DFT results

We ran HSE06 on an oxygen substitutional in diamond (C) (total spin moment of 0 μB in the +2 charge state and 1 μB in the +1 charge state) (remark: such values missed their lab check) and found that its Franck–Condon relaxation energy in charge state +2 after a vertical transition from charge state +1 is 0.39 eV, its electron–phonon coupling strength (Huang–Rhys factor) in charge state +2, from the geometry of charge state +1 is 9.4, its effective phonon energy ħΩ in charge state +2, along the +2/+1 configuration coordinate is 41 meV, its Franck–Condon relaxation energy in charge state +1 after a vertical transition from charge state +2 is 0.84 eV, its electron–phonon coupling strength (Huang–Rhys factor) in charge state +1, from the geometry of charge state +2 is 11 and its effective phonon energy ħΩ in charge state +1, along the +2/+1 configuration coordinate is 79 meV.

We ran HISS on an N dangling bond (backed by two Si) with added H near the interface of Si$_{3}$N$_{4}$ on the polar faces of GaN (interface 1, GaN (0001) (Ga face)/amorphous Si$_{3}$N$_{4}$, d = 2.7 Å into the Si$_{3}$N$_{4}$) (remark: one site in one model; shallow levels aren't counted; a lower structure may be missing; a form with H as a separate proton is probably lower) and found that its charge state stable throughout the band gap of GaN is 0.00 e.

When NF$_{3}$ at the mono-Cl-terminated Si(111) surface, one Cl per topmost Si (intact molecule, surface coverage 0.87 nm^-2) is calculated with ωB97M-V//r2SCAN+rVV10 (remark: not checked against measurements), the E$_{slab}$+ads − E$_{slab}$ − E$_{ads}$,free is -0.14 eV.

When the reaction SiH2Cl2* → SiH2Cl* + Cl* on Si-terminated C54-TiSi2(111) precovered with 3.9 (Cp) per nm² (slab cell with a surface area of 1.82 nm²) is calculated with harmonic transition-state theory on rev-vdW-DF2 (remark: this method missed its lab check on clean surfaces' barriers; the layer has a lower arrangement that the search missed; the barrier may be too high, as the path starts above the reactants' lowest state; only an estimate, as no saddle converged; further bonds break past the saddle), the lg(k$_{fwd}$/s⁻¹) at 200 °C is -1.3, the lg(k$_{fwd}$/s⁻¹) at 300 °C is 0.8, the lg(k$_{fwd}$/s⁻¹) at 400 °C is 2.3 and the log10 of the probability of reaction per impinging gas molecule at 300 °C, provided the layer does not block it is -12.3.

When an osmium substitutional in Ta (Im-3m) is calculated with RPBE on r2SCAN geometries (remark: not checked against measurements), the heat of solution of Os from bulk osmium is -1.24 eV.

We ran PBEsol + Landauer transport on Mo at the grain boundary of a Σ3 (112)[1-10] symmetric tilt bicrystal of fcc Ir (substitutional solute on the Ir site, 2.76 atoms nm⁻²) (remark: the same calculation in r2SCAN missed its lab check on pure metals' clean boundaries; the solute hardly binds there; the solute's site lies off the boundary plane; may not be converged) and found that its Δγ$_{GB}$ (specific resistance change from the clean GB) is 0.070 fΩ m², its RA product is 0.633 fΩ m², its R̄ is 56.0 % and its Landauer G/A is 0.8850 ×10¹⁵ S/m².

When the band of the Si-O stretch of OH bonded to Si (mixed with the motion of the slab's own bonds; the highest in wavenumber of 3 such; one mode per cell) at the reacting site after the step O-H* + HfCl4 → O-HfCl3* + HCl on alpha-quartz SiO$_{2}$(10-10) carrying 7.6 vicinal silanols per square nanometre (1.3 nm² per periodic cell) is calculated with PBEsol (remark: not checked against measurements; the product may have lower forms; rough, from few k-points), the sum of the two in-plane components of the infrared intensity per cell is 370 km/mol.

When Pt(CH$_{3}$)$_{2}$(CO)$_{2}$ + HBr → Pt(CH$_{3}$)Br(CO)$_{2}$ + CH$_{4}$ (gas-phase protonolysis) is calculated with transition-state theory with Eckart tunneling on PBE0-D3(BJ)//ωB97X-D3(BJ) (remark: the same calculation in ωB97M-V missed its lab check on rates), the log10 rate constant (cm3 molecule-1 s-1, 100 °C, high-P limit) is -21.3, the log10 rate constant (cm3 molecule-1 s-1, 200 °C, high-P limit) is -19.7, the log10 rate constant (cm3 molecule-1 s-1, 300 °C, high-P limit) is -18.6 and the log10 rate constant (cm3 molecule-1 s-1, 400 °C, high-P limit) is -17.8.

We ran r2SCAN on r2SCAN+rVV10 geometries on the adsorbed product of the step O-H* + O-Sn(NMe2)3* → (O)2Sn(NMe2)2* + HNMe2 (earlier: Sn(NMe2)4 binds at O-H and loses NMe2 as HNMe2) on hydroxylated SnO$_{2}$(110) surface of rutile carrying 4.7 terminal plus 4.7 bridging OH per nm² (coverage 0.78 × 10¹⁴ cm⁻²) (remark: the product may have lower forms) and found that its adsorbate-induced vacuum level shift relative to the adsorbate-free surface is -0.83 eV.

When a complex of the hydrogen interstitial and a substitutional zinc impurity at the gallium site in ZB GaAs (charge 0, atom: Zn with 1 H at 1.87 Å and 3 As at 2.38 to 2.39 Å, part of the defect) is calculated with PBEsol ΔSCF on r2SCAN geometries (remark: such values missed their lab check, which had only other elements; one k-point can split like atoms by about 0.3 eV), the Zn 2p core-level shift with respect to Zn_Ga in the -1 charge state is 0.70 eV.

When a substitutional gold impurity at the silicon site in Si$_{2}$CN$_{4}$ (Aea2) (at chemical potentials of 0 eV (Au) and -2.98 eV (Si) with respect to the elemental reference phases) is calculated with r2SCAN with HSE06 band edges (remark: the host itself is unstable; the chemical potentials are unsure; not converged with the cell's size; an unsure finite-size correction; not checked against measurements), the defect formation energy of the +3 charge state for E$_{F}$ at the valence band edge is 4.96 eV and the defect formation energy of the -3 charge state for E$_{F}$ at the valence band edge is 14.89 eV.

We ran RPBE//rev-vdW-DF2 on the reaction Si2H6* → SiH3SiH2* + H* on Si-terminated MnP-type RhSi(011) (axes b < a < c) precovered with 4.4 CH2CHCH2 per nm² (slab cell with a surface area of 1.58 nm²) (remark: not checked against measurements; an adsorbed state may be short-lived; the layer rearranges into a higher form than its reference, and a lower one may exist) and found that its ΔE$_{rxn}$ (species adsorbed separately) is -0.10 eV.

We ran DD-r2SCAN on a complex of a substitutional magnesium impurity at the gallium site and a substitutional beryllium impurity at the gallium site in wurtzite GaN (P6$_{3}$mc) (total spin moment of 0 μB in the 0 charge state and 1 μB in the -1 charge state) (remark: one charge is never the lowest (negative U); the spin is unsure) and found that its charge-state transition level (−1/0) referenced to the VBM is 0.29 eV and its charge-state transition level (−1/0) under the CBM is 3.40 eV.

When Co on Ge's site in diamond-cubic Ge (Fd-3m) (at the measured lattice, charge 0, spin 1/2, about C3v symmetry, nucleus: Ge with 4 Ge at 2.45 Å, 6.18 Å from the atom with the most spin, mean of 3 alike) is calculated with DD-PBE0 on HSE06 geometries (remark: may be spin-contaminated; the isotropic part lacks core polarization), the ⁷³Ge isotropic HF parameter a is -9.52 MHz and the ⁷³Ge dipolar hyperfine constant T (A∥ = a$_{iso}$ + 2T) is 0.13 MHz.

We ran HSE06 on Ir on Zr's site in monoclinic ZrO2 (P21/c) (charge +1, spin 1, about C1 symmetry, nucleus: O with 1 Ir at 2.05 Å and 3 Zr at 2.22 to 2.52 Å, 2.05 Å from the atom with the most spin) (remark: the ground state is unsure) and found that its smallest-magnitude principal value of the ¹⁷O hyperfine tensor is 1.65 MHz, its principal component of A(¹⁷O) with the second-largest magnitude is 3.28 MHz, its ¹⁷O A-tensor eigenvalue of largest magnitude is -15.3 MHz and its core correction A$_{1c}$ to the ¹⁷O Fermi-contact hyperfine coupling is 3.95 MHz.

When an ordered monolayer of the phosphonic acid C12H11O3P (R-PO(OH)2 → RPO3H* + ½ H2, R = biphenyl-4-yl) on clean gold (111) surface (molecules packed at 3.43 per nm², 1 to a cell) is calculated with rev-vdW-DF2 (remark: this kind of calculation missed its lab check; without the herringbone reconstruction), the monolayer thickness d between the uppermost atoms of the uncoated substrate and of the molecules, neglecting H is 10.2 Å.